SevenNet-l3i5 (machine-learned potential) run on Rb5KSOTe in P4mm (remark: without LO-TO splitting) finished: highest zone-center phonon = 253 cm-1
PBEsol+SOC run on Fe3MnNi2Pt6 in C2/m (remark: not the ground state) finished: density of states within about 0.4 eV of the Fermi level = 1.012 states/eV per atom, largest spin moment on one atom = 3.394 μB, largest orbital moment on one atom, in size = 0.068 μB